Computed values

formula; space group; case; theory; remark; result
amorphous In-Ga-Zn oxide (In:Ga:Zn = 3:2:1); -; hydroxyl's O at interstitial H (charge +1); LAK ΔSCF on r²SCAN geometries; "a learned potential made the glass; without the cell's charged background, about 0.2 eV higher per unit of positive charge; some sites include a lasting rearrangement of the glass"; "O 1s XPS binding-energy shift from the element's mean in the defect-free film (8-site average) 1.52 eV; O 1s core-level binding energy shift relative to the O average in the defect-free film (minimum over 8 sites) 1.26 eV; maximum ΔEB(O 1s) over 8 sites, referenced to the mean for O in the defect-free film 2.06 eV"
MoGe2; Pnma; r2SCAN structure, axes b < a < c; r2SCAN; -; G/A (ballistic) across (111) 0.0792 ×10¹⁵ S/m²
the gas-phase dissociative electron attachment e⁻ + In(acac) → In⁻ + acac; -; acac: acetylacetonato; CCSD(T)//ωB97X-D3(BJ); "not checked against measurements; an atom's spin-orbit lowering may be too small"; thermochemical reaction threshold ΔE(0 K) 3.58 eV
SiCl4 at the β-Si3N4(0001) surface with F and NH densities of 6.0 and 6.0 per nm²; -; molecular adsorption, coverage 0.67 nm⁻²; rev-vdW-DF2//r²SCAN+rVV10; not checked against measurements; adsorption energy, negative when adsorption is favourable -0.32 eV
InGaZnO4 (amorphous); -; "O atom (bonded to 2 In and 2 Zn; 3.80 Å from the defect) at an O vacancy holding two H (charge +2; as one H on metal and a hydroxyl; the missing O was bonded to 3 In and 1 Ga; nearest metals In at 2.1 Å, In at 2.2 Å, Ga at 2.3 Å, In at 2.4 Å and Ga at 3.4 Å)"; LAK on r²SCAN geometries; "such values missed their lab check; a learned potential made the glass"; ¹⁷O NMR quadrupolar coupling parameter C_Q 3.24 MHz
polar orthorhombic ZrO2 (space group 29) with cation-site Al at 12.5% and compensating O vacancies on 3.12% of the O sublattice; -; zero stress, one Zr28Al4O62 special quasirandom structure (SQS); r²SCAN+rVV10; the polar phase is strongly distorted; "effective coordination number of aluminum 5.1; average bond distance of Al to its bonded neighbors 1.892 Å; effective coordination number of zirconium 6.3; average bond distance of Zr to its bonded neighbors 2.128 Å; effective coordination number of oxygen 3.1; average bond distance of O to its bonded neighbors 2.089 Å"
alpha-Al2O3; -; carbon-oxygen pair (C_Al–O_i), charge +2, C1 symmetry, local vibrational mode: the 3rd highest of 5, shared by the defect's O and C; r2SCAN; -; "fraction of the mode's kinetic energy localized on the defect's C atom 0.60; fraction of the mode's kinetic energy localized on the defect's O atom 0.20; fraction of the mode's kinetic energy on one O atom 1.40 Å from the defect C atom 0.04; mode kinetic energy fraction on O at 1.43 Å from the defect's O 0.03; vibration angle of the defect's C atom with respect to the c-axis 48 deg"
cubic Y2O3; Ia-3; interstitial Ag; r²SCAN with HSE06 band edges; "a lower state may be missing; the carriers may be the host's own; a charge may not be stable; a further charge may be stable"; most positive thermodynamically stable charge state 3 e
TaAl3; I4/mmm; (001) surface, D022 structure, 17.0 Å slab, relaxed in the 1×1 cell, cut between atomic planes 2.12 Å apart, with Al outermost on one side and Ta and Al on the other, on the side cut with Al outermost, for the outermost Al atom; r2SCAN; -; "outward relaxation relative to the bulk-terminated position -0.02 Å; displacement parallel to the surface from the ideal bulk site 0.00 Å; Bader charge 0.19 e; nearest-neighbour Al-Al distance 2.71 Å"
amorphous In-Ga-Zn-O (In:Ga:Zn = 1:1:2); -; O atom (bonded to 3 Ga at 1.89 to 1.91 Å), undefected host, quenched structure no. 2; r2SCAN; "such values missed their lab check; a learned potential made the glass"; "¹⁷O NMR quadrupolar coupling parameter C_Q 5.55 MHz; ηQ 0.22"
bare NiSi(010), in the setting Pnma, whose b is the shortest axis; -; "reaction Ru(tmm)(CO)3 → Ru(tmm)(CO)2* + CO* (with further changes of bonds; Ru(tmm)(CO)3 = tricarbonyl(trimethylenemethane)ruthenium), 1.13 nm² cell, gas at 10 Pa"; transition-state theory on r²SCAN+rVV10; "this method missed its lab check on sticking probabilities; a lower, reacted state exists; other bonds change too; the adsorbed molecule has a nearly broken bond; the product can fall back, so it assumes a further step that takes 1 s; the slab has a lower form"; "common logarithm of the net per-site reaction rate in s⁻¹ at 150 °C, competition from other reactions ignored 3.5; common logarithm of the net per-site reaction rate in s⁻¹ at 250 °C, competition from other reactions ignored 2.9; common logarithm of the net per-site reaction rate in s⁻¹ at 350 °C, competition from other reactions ignored 2.2; common logarithm of the net per-site reaction rate in s⁻¹ at 450 °C, competition from other reactions ignored 0.3"
the transition state of the gas-phase protolysis Cu(acac)2 + HCOOH → Cu(HCOO)(acac) + Hacac; -; "doublet path; Hacac: acetylacetone (enol), acac: acetylacetonate"; ωB97X-D3(BJ); -; "absolute frequency of the imaginary mode 41 cm⁻¹; net charge of the first reactant fragment from Hirshfeld population analysis 0.28 e; net spin population on the first reactant fragment 0.91"
adsorbed cyclo[CH2CHCHCHCHCHCHCH] on the Al-terminated θ-CuAl2(001) surface; -; -; r²SCAN+rVV10//rev-vdW-DF2; the same calculation in rev-vdW-DF2 missed its lab check; E_f (vs. CH4(g), H2(g)) 9.20 eV
zinc-blende GeSi; F-43m; rhenium-for-silicon substitution, under the most favourable growth conditions for the dopant, Δμ_Re = -1.16 eV and Δμ_Si = 0 eV relative to the elemental phases; r²SCAN with HSE06 band edges; not checked against measurements; "E_f(q = +1, EF = E_VBM) 4.32 eV; E_f(q = 0, EF = E_VBM) 4.44 eV; E_f(q = -1, EF = E_VBM) 4.85 eV; E_f(q = -2, EF = E_VBM) 6.31 eV; defect formation enthalpy with the Fermi energy at midgap 4.30 eV"
a single P adatom on Cu(100); -; -; RPBE; the same calculation in r2SCAN+rVV10 missed its lab check on barriers; ΔE_hop, easy direction 1.069 eV
gaseous PH2(SiH3); -; name: (silyl)phosphine; ωB97M-V//ωB97X-D3(BJ); the ion is at best metastable; "Si-centred 3p character of the orbital holding the additional electron in the structurally relaxed anion 38 %; P-centred 3p character of the orbital holding the additional electron in the structurally relaxed anion 32 %; Si-centred 3s character of the orbital holding the additional electron in the structurally relaxed anion 13 %; H-centred 1s character of the orbital holding the additional electron in the structurally relaxed anion 9 %; proportion of the added electron's orbital lying outside the occupied shells of the free atoms at the optimized anion geometry 6 %; √⟨r²⟩ of the excess-electron orbital at the anion's equilibrium structure 2.6 Å"